Simulation summary

BaSrLi4 (space group Immm, #71) by PBEsol → calculated band gap 0.0 eV